Formula & Space group & Case & Theory & Remark & Result \\
\hline
MoReS2Te2 & Cm & sheet, 1 layer & r2SCAN+rVV10 & doubtful & work function Φ 4.15 eV \\
Hf3ZrS2Se4Te2 & - & atomically thin sheet & rev-vdW-DF2 & doubtful & ionization potential (IP) 5.01 eV \\
CrB & Cmcm & (001) surface, 14.5 Å film & PET-OMat-S (machine-learned potential) & - & E_surf 3.89 J m⁻² \\
InGa3Al2P2As4 & Pm & - & DFT (PBEsol) & - & harmonic mean of the directional hole effective masses 0.136 m_e; mixing enthalpy with respect to Pm Ga2AlPAs2 and Pm In2AlPAs2 0.290 meV/atom \\
HfTaSe4 & - & bismuth-for-selenium substitution (BiSe) (next to 2 Hf and 1 Ta) in a sheet, dopant: Bi, 12.5% & r2SCAN meta-GGA & doubtful & work function Φ 4.95 eV \\
pyrite-type HAlO2 & - & (001) surface plane, film 4.8 angstroms in thickness & DFT (PBEsol) & - & computed minimum direct band gap 4.340 eV \\
epsilon-HfH2 & I4/mmm & - & LDA (VWN) & doubtful & average electron speed at the Fermi level 4.992 10⁵ m/s \\
PtPdSi2 & Pmn2_1 & (100) surface plane, film 7.1 angstroms in thickness & PET-MAD-S 1.6 (machine-learned potential) & - & E_surf 1.54 J m⁻² \\
TiRuO4 & I4_1md & - & r2SCAN meta-GGA & - & computed band-gap energy 0.00 eV \\
Cu2H & C2/m & - & PBE+D3(BJ) & - & average DOS within approximately ±0.4 eV of the Fermi level 0.165 states/eV per atom \\
Al2GaB3N3P3 & P31m & (10-10) surface, 9.6 Å film & PBE0@PBE & - & computed band-gap energy 3.05 eV \\
MnNi2 & I4/mmm & (110) surface plane, film 3.7 angstroms in thickness & DFT (PBE) & - & mean nearest-neighbor separation 2.401 Å; separation of the film's two opposite outermost atomic planes 2.145 Å; smallest interatomic separation 2.347 Å \\